Simulation summary

PBE run on Cd3F2Br4(100) surface (I4/mmm), 12.2 Å thick finished: ionisation energy = 6.99 eV
r2SCAN run on NbMo (Cmm2), neutral Nb vacancy defect (Vac_Nb) (site 1 of 3), in the niobium-rich limit, using a cell of 24 atoms finished: ΔE_f = 3.43 eV